Computed values

1. Os4Cd3Si3 (C2/m), neutral vacancy on the silicon sublattice (VSi) (next to 2 Cd, 5 Os and 5 Si), cell size N_atoms = 30: DFT-r2SCAN mean radial displacement of the defect's first coordination shell (positive outward) -0.068 angstrom, greatest distance moved by any host atom 0.363 angstrom